{"formula": "non-crystalline In–Ga–Zn oxide with [In]:[Ga]:[Zn] = 2:1:2", "case": "In atom (bonded to 4 O; to 5 O without the defect; 3.95 Å from the defect) at interstitial H (charge -1; as H on metal; nearest metals Zn at 1.6 Å, In at 2.1 Å, Zn at 2.5 Å, Ga at 2.5 Å and Zn at 3.2 Å)", "xc": "LAK on r2SCAN geometries", "remark": "such values missed their lab check, which had only other elements; a learned potential made the glass; usually not the lowest form at this charge; includes a lasting rearrangement of the glass", "C_Q(¹¹⁵In) [MHz]": 261}
{"formula": "diamond(100)(2×1) + 15.8 F/nm², adsorbed on the bare symmetric-dimer surface", "case": "removal of one surface atom as CF4(g), 1.01 nm² surface cell", "xc": "rev-vdW-DF2//r2SCAN+rVV10", "remark": "not checked against measurements; an upper bound; r2SCAN+rVV10's magnetism here may be an artefact", "lowest-energy removal cost among the sites examined, any ligands taken off the surface [eV]": 7.03}
{"formula": "tetragonal (P42/nmc) HfO2 with V on 3.12% of the cation sites and N on 1.56% of the anion sites", "case": "stress-free, one quasi-random Hf31VO63N cell", "xc": "HSE06", "remark": "the same calculation in r2SCAN+rVV10 missed its lab check; the tetragonal cell is distorted, and is tetragonal only on average", "direction-averaged clamped-strain static permittivity": 27.2, "smallest principal component of the clamped static dielectric tensor": 17.9, "intermediate principal static dielectric constant at constant strain": 29.8, "greatest principal value of the static relative permittivity tensor at zero strain change": 34.0}
{"formula": "gas-phase dissociative ionization e⁻ + MnCp(OH) → Mn(OH)⁺ + Cp + 2 e⁻", "xc": "r2SCAN-D4//ωB97X-D3(BJ)", "remark": "not checked against measurements", "E_th (thermochemical, 0 K) [eV]": 10.65}
{"formula": "isolated neutral Be–Cu diatomic system", "case": "lowest electronic state identified", "xc": "scalar-relativistic r2SCAN", "HOMO eigenvalue at an interatomic distance of 1.4 Å [eV]": -4.16, "HOMO eigenvalue at an interatomic distance of 1.5 Å [eV]": -4.22, "HOMO eigenvalue at an interatomic distance of 1.6 Å [eV]": -4.28, "HOMO eigenvalue at an interatomic distance of 1.8 Å [eV]": -4.40}
{"formula": "gaseous Ru(CO)4(OH2)⁺", "case": "doublet, cation of: aquatetracarbonylruthenium", "xc": "ωB97X-D3(BJ)", "zero point energy (ZPE) [eV]": 1.585}
{"formula": "monoclinic HfO2", "case": "complex formed by the hydrogen interstitial and aluminum replacing hafnium (H_i–Al_Hf), charge -1, spin 1/2, about C1 symmetry, nucleus: Al with 6 O at 1.87 to 2.13 Å, part of the defect, 4.24 Å from the atom with the most spin", "xc": "DD-PBE0 on HSE06 geometries", "remark": "this charge is never the stable one", "aluminum-27 nuclear quadrupole coupling eQV_zz/h [MHz]": 6.02, "spin density integrated over the atom's Voronoi cell [electrons]": 0.000}
{"formula": "hexagonal SiC", "sg": "P6_3mc, #186", "case": "interstitial lithium atom at a (0001) fault with stacking sequence (4,1), polytype 4H, Zhdanov indices listed towards the silicon face, defect charge +1, with respect to its most favourable bulk site on whichever side of the polar fault is lower in energy", "xc": "r2SCAN (VASP)", "remark": "not checked against measurements; uncertain by about 0.005 eV from the potential step across the fault", "site energy at 0.9 Å from the fault center toward the cation face, next to 4 Si and 6 C [eV]": 1.516, "E_site (0.9 Å from the fault midplane toward the anion face, neighbors: 4 C) [eV]": 0.069, "E_site (1.6 Å from the fault midplane toward the cation face, neighbors: 4 C) [eV]": 0.123, "relative energy of the site coordinated by 4 Si and 6 C atoms, 1.6 Å from the fault centre towards the anion-terminated face [eV]": 1.469, "E_site (3.5 Å from the fault midplane toward the anion face, neighbors: 4 C) [eV]": 0.011, "E_site (3.9 Å from the fault midplane toward the cation face, neighbors: 3 C) [eV]": 0.306}
{"formula": "gaseous SiF3(NMe2)", "xc": "PBE0-D3(BJ)", "permanent dipole moment [D]": 2.89, "HOMO energy level [eV]": -7.30, "computed ΔE_HOMO-LUMO [eV]": 6.99, "ZPE [kJ mol⁻¹]": 243.2, "S° at T = 298 K [J/(mol K)]": 379, "harmonic wavenumber of the most intense infrared absorption [cm⁻¹]": 953}
{"formula": "cubic indium antimonide (InSb)", "sg": "F-43m, #216", "case": "substitutional C on the In site at the (111) intrinsic stacking fault, charge state +1", "xc": "PBEsol on rescaled r2SCAN geometries (VASP)", "remark": "not checked against measurements; the reference site may not be converged; uncertain by about 0.005 eV from the potential step across the fault", "dopant segregation energy at the site closest to the fault plane, taken from the side of the polar fault with the lower dopant energy, negative values meaning segregation is favored [eV]": -0.010, "dopant segregation energy at the most favorable site near the fault, taken from the side of the polar fault with the lower dopant energy, negative values meaning segregation is favored [eV]": -0.011}
{"formula": "the gas-phase dissociative ionization e⁻ + ZnH → Zn⁺ + H + 2 e⁻", "xc": "CCSD(T)//ωB97X-D3(BJ)", "remark": "not checked against measurements", "E_th (thermochemical, 0 K) [eV]": 10.22}
{"formula": "gas-phase reaction InH2(SiMe3) → InH + SiHMe3", "xc": "transition-state theory on PBE0-D3(BJ)", "remark": "not checked against measurements", "common logarithm of the unimolecular rate coefficient in the high-pressure limit (s⁻¹), 200 °C": -1.5, "common logarithm of the unimolecular rate coefficient in the high-pressure limit (s⁻¹), 300 °C": 0.9, "common logarithm of the unimolecular rate coefficient in the high-pressure limit (s⁻¹), 400 °C": 2.6}
{"formula": "monoclinic hafnium zirconium oxide (HfZrO4)", "sg": "P2_1, #4", "case": "fluorine interstitial (F_i), alloy with ordered site occupancies, growth conditions best suited to forming the defect, μ_F − μ_F(elemental) = -2.81 eV", "xc": "r2SCAN with HSE06 band edges", "remark": "a lower state may be missing; not checked against measurements", "ΔE_f(q = 0) with the Fermi energy at the VBM [eV]": 2.92, "ΔE_f(q = -1) with the Fermi energy at the VBM [eV]": 4.01, "formation energy with the Fermi level at midgap [eV]": 1.16}
{"formula": "the reaction MoO2Cl2* + Si* → MoO2Cl* + SiCl* on Mo(111)", "xc": "harmonic transition-state theory on RPBE//rev-vdW-DF2", "log10 of the forward rate constant in s⁻¹ at 200 °C, per site at unit coverages": 10.1, "log10 of the forward rate constant in s⁻¹ at 300 °C, per site at unit coverages": 10.6, "log10 of the forward rate constant in s⁻¹ at 400 °C, per site at unit coverages": 10.9}
{"formula": "cyclo[C(CHC)CHCHCHCH] adsorbed on Ru(0001)", "xc": "RPBE//rev-vdW-DF2", "remark": "the same calculation in rev-vdW-DF2 missed its lab check", "formation energy relative to CH4(g) and H2(g) [eV]": 8.23}
{"formula": "orthorhombic Si2CN4", "sg": "Aea2, #41", "case": "boron interstitial (B_i)", "xc": "r²SCAN", "Bader charge on B for defect charge state q = +3 [e]": 2.29, "Bader charge on B for defect charge state q = +1 [e]": 2.19, "Bader charge on B for defect charge state q = 0 [e]": 2.21, "Bader charge on B for defect charge state q = -1 [e]": 2.10, "Bader charge on B for defect charge state q = -2 [e]": 2.01, "Bader charge on B for defect charge state q = -3 [e]": 1.84}
{"formula": "monoclinic indium gallium zinc oxide (InGaZnO4)", "sg": "P2/m, #10", "case": "osmium replacing gallium (Os_Ga), Ga and Zn ordered in rows, charge +3, spin 1, about Cs symmetry, nucleus: In with 6 O at 2.14 to 2.39 Å, 3.72 Å from the atom with the most spin", "xc": "PBEsol on HSE06 geometries", "C_Q(¹¹⁵In) [MHz]": 228, "spin density integrated over the atom's Voronoi cell [electrons]": 0.006}
{"formula": "breaking of the W-O bond in a cluster model of WO3, WO2(OH)-OWO2OH, on reaction with F⁻ in the aqueous phase", "case": "3 extra explicit H2O, [etchant] = 1 M, incoming ligand coordinates to the metal first", "xc": "PBE0-D3(BJ)/SMD//B3LYP-D4", "remark": "this method missed its lab check; includes the metal's uptake of water; the metal may hold too few waters; forms with a further bridge, which can be much lower, were left out", "G_rel of the reactant complex (RC) at 25 °C, with the infinitely separated reactants set to zero [kJ mol⁻¹]": -46.9, "activation free energy ΔG‡ from the isolated reactants to TS1 at 25 °C (H transfer with formation of the W-F bond) [kJ mol⁻¹]": -18.9, "Gibbs free energy of the first intermediate (bond intact, new non-water ligand on the metal) relative to the separated reactants at 25 °C [kJ mol⁻¹]": -59.6, "Gibbs free energy of the second transition state (H transfer) relative to the separated reactants at 25 °C [kJ mol⁻¹]": -35.2, "relative free energy of the bond-intact second intermediate bearing a new non-aqua ligand on the metal (25 °C, sum of isolated reactants set to zero) [kJ mol⁻¹]": -38.1, "Gibbs free energy of TS3 (W-O bond cleavage) relative to the separated reactants at 25 °C [kJ mol⁻¹]": -26.4}
{"formula": "gas-phase dissociative electron attachment e⁻ + BCl(OMe) → B(OMe) + Cl⁻", "xc": "r2SCAN-D4//ωB97X-D3(BJ)", "remark": "not checked against measurements", "E_th (thermochemical, 0 K) [eV]": -0.04}
{"formula": "fluorinated α-phase Al2O3(0001) with 15.3 F per square nanometre", "case": "reaction AlI2* + F* → Al vacancy + AlFI2(g) at a top Al atom (originally bonded to 3 O and 3 F), 1.37 nm² surface cell", "xc": "r2SCAN+rVV10", "remark": "not checked against measurements", "energy required for desorption of the etch product [eV]": 1.58}
{"formula": "baddeleyite (ZrO2)", "case": "complex formed by a zirconium monovacancy and titanium replacing zirconium (V_Zr–Ti_Zr), lowest formation energy configuration for each q", "xc": "HSE06", "remark": "not checked against measurements", "min eig(P_ij), elastic dipole tensor, q = -4, E_F − E_VBM = 0 (positive for expansion) [eV]": -2.6, "middle eigenvalue of the elastic dipole tensor, charge state -4, E_F at the valence band maximum (positive for lattice expansion) [eV]": 2.3, "largest principal elastic dipole component, q = -4, Fermi level referenced to and set at the VBM (positive sign for lattice dilation) [eV]": 19.1}
{"formula": "MgCp2 adsorbed on bare anatase TiO2(101)", "case": "undissociated, 0.86 molecules/nm²", "xc": "r2SCAN+rVV10", "remark": "not checked against measurements; partly dissociated, with a bond stretched by over 18%", "adsorption energy (negative if bound) [eV]": -1.27}
{"formula": "the gas-phase reaction Zr(OMe)4(PH3) → Zr(OMe)4 + PH3", "xc": "ωB97M(2)//PBE0-D3(BJ)", "remark": "not checked against measurements", "bond dissociation enthalpy (BDE) at 298 K [kJ mol⁻¹]": 11.2}
{"formula": "LaNiPO", "sg": "P4/nmm", "case": "r2SCAN structure", "xc": "r²SCAN", "areal ballistic conductance for transport normal to the (001) plane [×10¹⁵ S/m²]": 0.0362, "areal ballistic conductance for transport normal to the (100) plane [×10¹⁵ S/m²]": 0.581, "areal ballistic conductance for transport normal to the (110) plane [×10¹⁵ S/m²]": 0.539, "areal ballistic conductance for transport normal to the (101) plane [×10¹⁵ S/m²]": 0.522, "areal ballistic conductance for transport normal to the (111) plane [×10¹⁵ S/m²]": 0.510}
{"formula": "the Al vacancy on Al-terminated D022 Al3Nb(001)", "case": "ideal cut, lowest-energy termination", "xc": "r²SCAN", "remark": "not checked against measurements; uses lower magnetic states in which it wasn't relaxed; this ideal face wouldn't be stable in equilibrium", "harmonic transition state theory attempt frequency [THz]": 7.1, "magnitude of the transition-state imaginary frequency ν‡ [THz]": 2.5}
{"formula": "gaseous SiF(NMe2)3", "case": "name: tris(dimethylamino)fluorosilane", "xc": "r2SCAN-D4//ωB97X-D3(BJ)", "remark": "not checked against measurements", "IE_v [eV]": 7.61, "adiabatic IP [eV]": 7.07}
{"formula": "the gas-phase ion-pair formation e⁻ + InMe(SMe) → In(SMe)⁺ + CH3⁻ + e⁻", "xc": "CCSD(T)//ωB97X-D3(BJ)", "remark": "not checked against measurements", "E_th (thermochemical, 0 K) [eV]": 8.67}
{"formula": "wurtzite AlN with Sr on 12.5% of the cation sites and Sn on 12.5% of the cation sites", "case": "stress-free, one quasi-random Al36Sr6Sn6N48 cell", "xc": "r2SCAN+rVV10", "density [g/cm3]": 4.163, "effective polar phonon frequency perpendicular to the c axis [cm⁻¹]": 556, "effective polar phonon frequency for E ∥ c [cm⁻¹]": 524}
{"formula": "Si(001) 2x1 (rest of the surface covered with Cl)", "case": "reaction SnCl2(g) → SnCl2* (addition to dangling bonds; the Sn atom bridges the two sites) at the two atoms of one dimer (bare Si and bare Si), 2.36 nm² supercell", "xc": "RPBE//r2SCAN+rVV10", "remark": "not checked against measurements", "energy of reaction from isolated reactants to product [eV]": -0.23}
{"formula": "a-SiO2 slab with 4.1 surface OH per nm²", "case": "reaction Ru(tmm)(CO)3 → Ru(tmm)(CO)2* + CO (Ru(tmm)(CO)3 = tricarbonyl(trimethylenemethane)ruthenium) at a full inhibitor layer of methanesulfonic acid (bound by MeSO3H + OH* → CH3SO3* + H2O; 3.4 per nm²), 1.45 nm² slab cell, gas phase at 10 Pa", "xc": "transition-state theory on ωB97M-V//r2SCAN+rVV10", "remark": "not checked against measurements; from a constrained structure, not a true saddle; one patch of a glass that a learned potential made; the constraint may raise the top; the slab has a lower form; with estimated vibrations", "lg(r_net / s⁻¹) per site, competing pathways excluded, T = 150 °C": -30.6, "lg(r_net / s⁻¹) per site, competing pathways excluded, T = 250 °C": -25.1, "lg(r_net / s⁻¹) per site, competing pathways excluded, T = 350 °C": -21.3}
{"formula": "β-Si3N4(0001) with 6.0 NH2 and 6.0 NH per nm²", "case": "band of the antisymmetric Si-N stretch of NH bonded to two Si (one mode per cell) at the reacting site before the step N-H* + Hf(NEtMe)4 → N-Hf(NEtMe)3* + HNEtMe, 1.5 nm² cell", "xc": "PBEsol", "remark": "not checked against measurements; less sure, as it couples to atoms that were held", "I_IR per cell (E ⊥ surface) [km/mol]": 2.0}
{"formula": "the gas-phase dissociation SnF4(NH3)⁺ (in loosely held pieces) → SnF4 + NH3⁺", "xc": "ωB97M-V//ωB97X-D3(BJ)", "remark": "not checked against measurements", "energy change on dissociation at 0 K [eV]": 0.56}